{"formula": "amorphous InGaZnO4", "case": "Ga atom (bonded to 4 O; 2.79 Å from the defect) at interstitial H (charge -1; as a hydroxyl; nearest metals Zn at 2.4 Å, Zn at 2.5 Å, Zn at 2.6 Å, In at 2.6 Å and Ga at 2.8 Å)", "xc": "HSE06 on r²SCAN geometries", "remark": "such values missed their lab check; a learned potential made the glass; it may ionize in a larger cell; metals trap two of the electrons, and in HSE06 such forms are almost never as stable as charge +1", "quadrupole coupling C_Q of ⁷¹Ga [MHz]": 14.7}